Computed values

## Ge dangling bond (backed by two Si and one Ge) with N in place of the Ge near the interface of SiO2 on relaxed Si0.25Ge0.75(001), 1.4 Å into the Si0.25Ge0.75 from interface 1
TASK results
remark: one site in one model; one charge is only metastable; the same calculation in HSE06 missed its lab check
thermodynamic charge transition level ε(+2/+1) referenced to the Si0.25Ge0.75 valence band maximum: -0.64 eV
thermodynamic charge transition level ε(+2/0) referenced to the Si0.25Ge0.75 valence band maximum: -1.23 eV
thermodynamic charge transition level ε(+1/0) referenced to the Si0.25Ge0.75 valence band maximum: -1.82 eV
thermodynamic charge transition level ε(0/-2) referenced to the Si0.25Ge0.75 valence band maximum: 0.86 eV
thermodynamic charge transition level ε(-1/-2) referenced to the Si0.25Ge0.75 valence band maximum: 0.91 eV